Computed values

Crystal; Space group; Case; Theory; Remark; Result; experiment
Al31VTe18S30; P1; (100) surface; r2SCAN meta-GGA; -; surface energy per unit area 0.48 J m⁻²; -
N2S4O2; P-1; -; r2SCAN+rVV10; -; magnetic moment per atom 0.00 μ_B/atom; -
γ-Ca2SiO4; Pnma; -; r2SCAN meta-GGA; -; "volumetric mass density 2.98 g/cc; ΔE vs. competing phases -24 meV/atom; cohesive energy of the solid 6.20 eV per atom"; density = 2.97 g/cm³ (γ, 298 K)
Li8Th3ZrTe12; P2; (001) surface; r2SCAN meta-GGA; -; surface energy per unit area 0.23 J m⁻²; -
ordered ScSb0.25As0.75; Pm-3m; H_i; r2SCAN+rVV10; in a cell of 8 atoms; "E_bind (single H interstitial) -1.09 eV; ΔV_rel(H_i) 2.1 Å3"; -
MgAl2Te4; R-3m; (0001) surface; r2SCAN+rVV10; -; surface energy per unit area 0.11 J m⁻²; -
BaCu3; P-3; -; r2SCAN meta-GGA; -; "volumetric mass density 5.77 g/cc; ΔE vs. competing phases 83 meV/atom; cohesive energy of the solid 3.38 eV per atom; density of states at the Fermi energy 0.58 per eV per atom"; -
MgGa2GeP4; I-4; -; derived from HSE06, and from the study of doping limits (r2SCAN, against HSE06's band edges); -; energy span from the hole-doping limit to the electron-doping limit 0.19 eV; -
Sr2(SO4)2·H2O; P3121; -; a learned potential, on slabs that it relaxed and DFT didn't; -; "average surface energy of the equilibrium crystal shape from slabs relaxed with a machine-learned potential rather than DFT 0.47 J m⁻²; fractional contribution of the dominant facet family to the Wulff surface area, using MLFF-relaxed rather than DFT-relaxed slabs 72 %; Wulff shape flatness (MLIP-relaxed slabs, no DFT relaxation) 1; elongation of the Wulff construction from slabs optimized with a machine learning interatomic potential but not with DFT 1.81; Wulff particle sphericity Ψ (surface slabs relaxed by a machine-learning force field, not DFT) 0.86"; -
Ni5GaAs; P4/mmm; (001) surface, slab: large; the study of adsorption in BEEF-vdW (on RPBE's structures); -; "BEEF-vdW error estimate for E_ads(H) 0.08 eV; BEEF-vdW error estimate for E_ads(O) 0.18 eV; BEEF-vdW ensemble standard deviation of E_ads(H) − E_ads(O) 0.21 eV"; -
cubic perovskite BaNbO3; Pm-3m; (100) surface; r2SCAN+rVV10; -; E_vac − E_F 1.96 eV; -
NaCo3O6; C2/m; -; r2SCAN+U+rVV10; -; incompressibility 80 GPa; -